Computed values

zincospiroffite (O₈Te₃Zn₂), (201) face, terminated by Te over O, O, 2 O and Zn by r2SCAN → perpendicular relaxation of the outermost tellurium atoms away from the slab's central plane -0.04 angstrom